DFT results

Compound & System & Functional & Remark & Result \\
\hline
normal Si-O bond at the orthorhombic HfO$_{2}$(100)/amorphous SiO$_{2}$ interface & 0.6 Å into the amorphous SiO2 from interface 1, total charge 0, reaction: Si-O + H2 → Si-H + H-O & RPBE & one path at one site in one model; may include a change elsewhere in the stack; not checked against measurements & activation energy of the forward reaction 2.80 eV; reverse barrier 0.59 eV; reaction energy, ΔE 2.21 eV \\
unsaturated bond on a Ge atom bonded to three other Ge atoms, close to the interface of GeO$_{2}$ on Ge(001) & 1.5 Å into the Ge from interface 2, total charge 0, reaction: Ge-H → H in one of that atom's back bonds & r²SCAN & one path at one site in one model; not checked against measurements & activation energy of the forward reaction 1.39 eV; reverse barrier 0.26 eV; reaction energy, ΔE 1.13 eV \\
unsaturated bond on a Si atom bonded to three O atoms, close to the interface of SiO$_{2}$ on Si$_{0.75}$Ge$_{0.25}$(110) strained to match Si & 4.3 Å into the amorphous SiO2 from interface 2, total charge 0, reaction: Si-H + H2O → Si-OH + H2 & r²SCAN & one path at one site in one model; may include a change elsewhere in the stack; not checked against measurements & activation energy of the forward reaction 0.88 eV; reverse barrier 2.12 eV; reaction energy, ΔE -1.25 eV \\
Si₂Ge-back-bonded Ge dangling bond near the interface of SiO$_{2}$ with strain-free Si$_{0.5}$Ge$_{0.5}$(001) & 0.5 Å into the Si0.5Ge0.5 from interface 2, total charge 0, reaction: Ge-H + HCl → Ge-Cl + H2 & r²SCAN & one path at one site in one model; the start differs between HSE06 and r2SCAN; not checked against measurements & activation energy of the forward reaction 0.63 eV; reaction energy, ΔE -0.47 eV \\
unsaturated bond on a Ge atom bonded to three other Ge atoms, close to the interface of HfO$_{2}$ on Ge(001) & 0.7 Å into the Ge from interface 2, the lower (001) face of Ge against HfO2, total charge +1, reaction: Ge-H → bare Ge + H in a nearby bond & HSE06 & one path at one site in one model; an end point may not be fully relaxed; a carrier stays in the bands, so the reacting atoms have another charge; not checked against measurements & activation energy of the forward reaction 1.67 eV \\
non-defective Ga–O bond near the interface of amorphous SiO$_{2}$ on the β-Ga$_{2}$O$_{3}$($\bar{2}$01) surface & 0.0 Å into the β-Ga2O3 from interface 1, total charge 0, reaction: Ga-O + H2O → Ga-OH + H-O & HISS & one path at one site in one model; the bonds that change differ from those named; not checked against measurements & activation energy of the forward reaction 0.21 eV; reverse barrier 0.82 eV; reaction energy, ΔE -0.61 eV \\
normal Si–O bond near the SiO$_{2}$/SiC interface on the polar faces of the 4H polytype, in interface model 4 & 1.4 Å into the amorphous SiO2 from interface 1, the Si face, (0001), of 4H-SiC against SiO2, total charge 0, reaction: Si-O + H2O → Si-OH + H-O & r²SCAN & one path at one site in one model; not checked against measurements & activation energy of the forward reaction 1.47 eV; reverse barrier 0.64 eV; reaction energy, ΔE 0.83 eV \\
interfacial O vacancy in Al-doped HfO$_{2}$/SiO$_{2}$ on Si(001) & 0.2 Å into the amorphous HfO2 from interface 3, the second interface of SiO2 with HfO2, total charge +1, reaction: H in the O vacancy → the vacancy + H on a nearby anion & HSE06 & one path at one site in one model; an end point may not be fully relaxed; more than one step, with one saddle converged; not checked against measurements & activation energy of the forward reaction 2.09 eV \\
trivalent silicon defect (neighbors: 2 Ge + 1 O) near the interface of Si-lattice-matched strained Si$_{0.75}$Ge$_{0.25}$(001) with a HfO$_{2}$-on-SiO$_{2}$ dielectric & 0.4 Å into the Si0.75Ge0.25 from interface 4, the lower (001) face of Si0.75Ge0.25 against SiO2, total charge 0, reaction: Si-H + H2S → Si-SH + H2 & r²SCAN & one path at one site in one model; not checked against measurements & activation energy of the forward reaction 1.53 eV \\
As_2O≡Ga• centre near the interface of Al$_{2}$O$_{3}$ on cation-terminated In$_{0.5}$Ga$_{0.5}$As(001) & 0.5 Å into the In0.5Ga0.5As from interface 1, the upper cation-terminated (001) face of In0.5Ga0.5As against Al2O3, total charge 0, reaction: Ga-H + HF → Ga-F + H2 & RPBE & one path at one site in one model; not checked against measurements & activation energy of the forward reaction 0.47 eV; reverse barrier 0.99 eV; reaction energy, ΔE -0.52 eV \\
a Si dangling bond (backed by three Si) near the interface of HfO2 on Si(001) & 0.7 Å into the Si from interface 2, the lower (001) face of Si against HfO2, total charge 0, reaction: Si• + H2S → Si-SH + H & RPBE & one path at one site in one model; a route with other bond changes is lower; the released atom ends up bonded, not free; the reactants have a lower arrangement; not checked against measurements & activation energy of the forward reaction 0.17 eV \\
O vacancy near the amorphous Al$_{2}$O$_{3}$/amorphous SiO$_{2}$ interface & 0.9 Å into the amorphous SiO2 from interface 1, total charge 0, reaction: Si-Si + HF → Si-F + H-Si & r²SCAN & one path at one site in one model; not checked against measurements & activation energy of the forward reaction 1.82 eV; reverse barrier 1.87 eV; reaction energy, ΔE -0.05 eV \\
regular Si-N bond near the interface of nitrided SiO$_{2}$ on Si(001) & 1.5 Å into the amorphous SiO2 from interface 1, total charge 0, reaction: Si-N + NH3 → Si-NH2 + H-N & RPBE & one path at one site in one model; the bonds that change differ from those named; not checked against measurements & activation energy of the forward reaction 0.75 eV; reverse barrier 0.30 eV; reaction energy, ΔE 0.45 eV \\